Q: What does PW91 give for a neutral missing Ga atom (4-fold site) in ordered MgGa1.5Al0.5O4 (Imm2) (periodic cell with 28 atoms)?
A: The total magnetic moment per cell is 3 μB and the maximum site-projected spin moment is 0.615 μB.

Task: estimate the GGA-PBEsol result for CaAlBSnO6 (R3).
Answer: average high-frequency dielectric constant 3.438, orientationally averaged refractive index in the long-wavelength limit 1.854 and ne − no -0.150

Q: What does r²SCAN give for the ordered In0.5Al0.5As0.5Sb0.5 (11-20) surface (P3m1) (13.0 Å thick film)?
A: The theoretical bandgap is 1.1 eV.

Task: estimate the rev-vdW-DF2 result for a neutral As self-interstitial in Ga3PAs2 (P3m1) (relative to the pure elements, supercell of 36 atoms) (remark: doubtful: it includes the strain energy of another functional's geometry).
Answer: E_f 2.9 eV

Task: estimate the GGA-PBEsol result for the GaN (10-10) surface (13.9 Å thick film) (remark: doubtful: it includes the strain energy of another functional's geometry).
Answer: surface formation energy 1.7 J m⁻²

Q: What does GGA-PBEsol give for the (010) surface of Cs2Rb (Fmmm) (7.5 Å film)?
A: The surface formation energy is 0.1 J m⁻².

Task: estimate the LDA result for zinc-blende Sn0.5Ge0.5.
Answer: density of states within about 0.4 eV of the Fermi energy 0.044 states/eV per atom, GH 36.84 GPa, E_Hill 90.54 GPa, elastic stiffness constant C11 91.53 GPa, elastic stiffness constant C12 37.71 GPa and elastic stiffness constant C44 45.46 GPa

Task: estimate the GGA-PBEsol result for Pb3SiSn4 (Cm).
Answer: density of states within about 0.4 eV of the Fermi energy 0.188 states/eV per atom and ΔE_mix vs. Cm SiSn and Cm PbSn 51.17 meV per atom

Q: What does SCAN give for the TaNb2C3 (001) surface (I4/mmm) (13.4 Å thick film)?
A: The density of states within about 0.2 eV of the Fermi energy is 0.307 states/eV per atom.

Task: estimate the LDA result for a neutral Ga antisite on the Sb site in CuAu-ordered GaAs0.5Sb0.5 (P-4m2) (32-atom supercell at +2.4% (001) epitaxial strain) (remark: doubtful).
Answer: total magnetic moment per cell 0.221 μB and maximum site-projected spin moment 0.021 μB

Q: What does GGA-PBEsol give for AlInO3 (P63/mmc)?
A: The lattice parameter along the a axis is 3.254 Å, the unit-cell edge length c is 11.90 Å, the ρ_calc is 5.777 g cm⁻³, the average nearest-neighbor distance is 1.940 Å and the shortest interatomic distance is 1.879 Å.

Q: What does PBEsol+D3(BJ) give for the B1 ZnO (110) surface (9.0 Å thick film) (remark: doubtful: the gap is so narrow that the bands may be crossed or inverted)?
A: The theoretical Eg^dir is 0.114 eV.
When bulk ZnO (P63mc) is measured, the band gap is 3.3 eV (298 K).

Q: What does PET-OMat-S+D3(BJ) (machine-learned potential) give for Bi2InSbTe4Se2 (Cm)?
A: The formation energy is -0.3 eV atom⁻¹.

Task: estimate the HSE06@PBE result for the chalcopyrite LiInSe2 (110) surface (4.2 Å thick film).
Answer: IP 6.5 eV

Task: estimate the PET-OMAD-S (machine-learned potential) result for Sc5InN6 (C2/m).
Answer: volume per atom 11 Å3/atom

Q: What does GGA-PBEsol give for the NiFe (11-20) surface (P-6m2) (7.4 Å thick film)?
A: The net spin moment is 1.7 μ_B/atom.

Task: estimate the r2SCAN+D4 result for the cubic K2SiF6 (110) surface (Fm-3m) (11.4 Å thick film).
Answer: IP 8.7 eV

Task: estimate the PBE+D3(BJ) result for a sheet of Bi2Te2Se (R-3m) (1 layer).
Answer: me* 0.09 m_0

Task: estimate the GGA-PBEsol result for the CoNiSi (010) surface (Pnma) (5.5 Å thick film).
Answer: average nearest-neighbor distance 2.269 Å, distance between the top and bottom atomic planes of the slab 3.788 Å and shortest interatomic distance 2.238 Å

Task: estimate the PBE+D3(BJ) result for ordered Cd0.75Hg0.25Cl1.25Br0.75 (Cm).
Answer: formation energy -1.0 eV atom⁻¹

Q: What does GGA-PBE give for CaCu2Pt3 (Cmmm)?
A: The density of states within about 0.4 eV of the Fermi energy is 0.614 states/eV per atom.

Task: estimate the HSE06@PBE result for the tetragonal HfO2 (100) surface (5.3 Å thick film).
Answer: electron affinity 1.6 eV
As measured, HfO2 (phase not stated) has an electron affinity of 2.5 eV.

Task: estimate the PET-OMat-S (machine-learned potential) result for ordered Cd0.5Mg0.5Se0.375Te0.625 (Pm).
Answer: volume per atom 33 Å3/atom

Q: What does r2SCAN+D3(BJ) give for ordered In0.25Ga0.75Te0.5Se0.25S0.25 (Cm)?
A: The reciprocal of the direction-averaged inverse hole effective mass is 0.366 m_0 and the ΔE_mix vs. Cm In4Te2SeS and Cm Ga4Te2SeS is 41.20 meV per atom.